| Formula | Space group | System | Theory | Remark | Formation energy [eV] |
|---|---|---|---|---|---|
| tetragonal Fe2LaKO6 | P4/mmm, #123 | neutral point defect K_La, vs. pure elements, 40 atoms/cell | DFT-r2SCAN | doubtful | 7.9 |
| tetragonal AlTlLi2Se4 | I-4, #82 | neutral point defect V_Li (site 1 of 2), vs. pure elements, 32 atoms/cell | SOGGA | doubtful: it includes the strain energy of another functional's geometry | 3.3 |
| rhombohedral Cr2ZnBaO8 | R-3, #148 | neutral point defect V_Cr, vs. pure elements, 36 atoms/cell | DFT-PBEsol | - | 14.5 |
| triclinic ZnHg5SeTe5 | P1, #1 | neutral point defect Zn_i, vs. pure elements, 36 atoms/cell | PET-OMat-S (machine-learned potential) | - | 0.7 |